a collision-limit estimate on r²SCAN-D4//PBE0-D3(BJ) predicts that the gas-phase reaction HfCp2(NEt2)2 → HfCp2(NEt2) + NEt2 (remark: not checked against measurements) has a log10 of the upper limit to the high-pressure-limit rate constant (s⁻¹) at 200 °C of -9.3, a log10 of the upper limit to the high-pressure-limit rate constant (s⁻¹) at 300 °C of -4.0 and a log10 of the upper limit to the high-pressure-limit rate constant (s⁻¹) at 400 °C of -0.4.